Calculated properties

HISS run on complex of added Cl and an As dangling bond (back bonds to two Ga and one In) in the vicinity of the Al2O3–In0.5Ga0.5As(110) interface, 1.0 Å into the In0.5Ga0.5As from interface 2, the lower (110) face of In0.5Ga0.5As against Al2O3 (remark: one site in one model; the site was built around H, so may be tight; a lower structure may be missing; the passivant doesn't stay bonded at the defect; the defect moves or rebonds away from this site; not checked against measurements) finished: binding energy with respect to atomic Cl (positive = exothermic binding), q = -1 → -1 = 0.27 eV